| formula | space group | case | method | remark | result |
|---|---|---|---|---|---|
| gray arsenic | R-3m, no. 166 | biaxial ε∥ = +1.2%, (0001) plane | rev-vdW-DF2 | - | energy relative to the unstrained cell 2.116 meV/atom; mean in-plane stress, positive in tension 1.460 GPa |
| Hf3GeN | Cmcm | +0.8% biaxial strain in the (100) plane | PET-MAD-S 1.6 (machine-learned potential) | - | energy relative to the unstrained cell 2.192 meV/atom; mean in-plane stress, positive in tension 2.618 GPa |
| MnFe7 | I4/mmm, no. 139 | sheared by +5.4% between the [100] and [001] axes | PET-OMat-S (machine-learned potential) | - | energy relative to the unstrained cell 11.07 meV/atom; shear stress 5.828 GPa |
| C14H4S12 | P-1 | -1.2% biaxial strain in the (010) plane | r2SCAN+D3(BJ)-ATM | - | energy relative to the unstrained cell 0.498 meV/atom; mean in-plane stress, positive in tension -0.272 GPa |
| K6AsBi | P-6m2, no. 187 | biaxial ε∥ = -0.5%, (10-10) plane | SCAN+rVV10 | - | energy relative to the unstrained cell -0.008 meV/atom; mean in-plane stress, positive in tension -0.146 GPa |
| Ba2TlPCl2 | P-6m2, no. 187 | -2.25% [1-100] uniaxial strain | r2SCAN | - | energy relative to the unstrained cell 1.799 meV/atom; uniaxial stress, positive in tension -0.662 GPa |
| orthorhombic indium tungstate | - | biaxial ε∥ = +3%, (001) plane | PET-OMAD-S (machine-learned potential) | - | energy relative to the unstrained cell 6.398 meV/atom; mean in-plane stress, positive in tension 1.964 GPa |
| inverse spinel magnesium orthotitanate | Imma, no. 74 | +3% (010) biaxial strain, out-of-plane dimension fixed | rigid-ion Morse (force field) | - | energy relative to the unstrained cell 19.38 meV/atom; mean in-plane stress, positive in tension 8.697 GPa |
| VMnFeGa | F-43m | +1.2% uniaxial strain along [111] | PET-OMat-S (machine-learned potential) | - | energy relative to the unstrained cell 1.485 meV/atom; uniaxial stress, positive in tension 3.313 GPa |
| Ga6AlN2As5 | Cm | -2.4% uniaxial strain along [010] | PET-OMAD-S (machine-learned potential) | - | energy relative to the unstrained cell 3.991 meV/atom; uniaxial stress, positive in tension -2.928 GPa |
| Sc5PSe4 | I4/m | +1.6% uniaxial strain along [100], other dimensions held | MACE-MPA-0 (machine-learned potential) | - | energy relative to the unstrained cell 2.092 meV/atom; uniaxial stress, positive in tension 1.983 GPa |
| ordered Mo0.5W0.5Pt2 | C2/m, no. 12 | biaxial ε∥ = +1.6%, (100) plane | EAM (force field) | - | energy relative to the unstrained cell 5.621 meV/atom; mean in-plane stress, positive in tension 3.426 GPa |
| PtPd2Al | Fmmm, no. 69 | +1% [100] uniaxial strain | EAM (force field) | doubtful | energy relative to the unstrained cell 0.444 meV/atom; uniaxial stress, positive in tension 1.003 GPa |
| HRhS2 | Pmn21, no. 31 | biaxial ε∥ = -0.8%, (010) plane | LDA | - | energy relative to the unstrained cell 1.311 meV/atom; mean in-plane stress, positive in tension -1.614 GPa |
| LiNbO3-type ZnTiO3 | R3c | +0.75% shear strain between [0001] and [1-100] | rigid-ion Morse (force field) | - | energy relative to the unstrained cell 0.168 meV/atom; shear stress 0.713 GPa |
| Pb4SnSe3Te2 | I4mm | -1% biaxial strain in the (001) plane | r2SCAN | - | energy relative to the unstrained cell 2.555 meV/atom; mean in-plane stress, positive in tension -1.300 GPa |
| UReB3 | P63/mmc, no. 194 | +3.6% (0001) biaxial strain, out-of-plane dimension fixed | SevenNet-l3i5 (machine-learned potential) | - | energy relative to the unstrained cell 57.52 meV/atom; mean in-plane stress, positive in tension 20.97 GPa |
| beta-mercury sulfide | F-43m, no. 216 | -3.6% [111] uniaxial strain | LDA | - | energy relative to the unstrained cell 5.057 meV/atom; uniaxial stress, positive in tension -1.689 GPa |
| CoIrPt4Al8 | C2/m, no. 12 | biaxial ε∥ = -2.4%, (010) plane | PET-OMAD-S (machine-learned potential) | - | energy relative to the unstrained cell 18.02 meV/atom; mean in-plane stress, positive in tension -8.436 GPa |
| zinc-blende InSb | F-43m | -0.8% biaxial strain in the (110) plane | r2SCAN | - | energy relative to the unstrained cell 1.116 meV/atom; mean in-plane stress, positive in tension -0.671 GPa |
| chalcopyrite magnesium silicon arsenide | I-42d, no. 122 | biaxial ε∥ = -4.5%, (100) plane | LDA | - | energy relative to the unstrained cell 28.47 meV/atom; mean in-plane stress, positive in tension -4.572 GPa |
| Pt7Ni | Fm-3m, no. 225 | -2% [111] uniaxial strain | HSE06 | doubtful: the cells may be in different spin or electronic states, so their differences needn't come from the stated change | energy relative to the unstrained cell -74.30 meV/atom; uniaxial stress, positive in tension -6.771 GPa |
| Ga3In4As4Sb3 | R3m, no. 160 | +2% (0001) biaxial strain, out-of-plane dimension fixed | PBEsol | - | energy relative to the unstrained cell 8.642 meV/atom; mean in-plane stress, positive in tension 2.394 GPa |
| C6H2B2Cl2Se4 | P-1 | -2% biaxial strain in the (001) plane | rVV10 | - | energy relative to the unstrained cell 0.563 meV/atom; mean in-plane stress, positive in tension -0.248 GPa |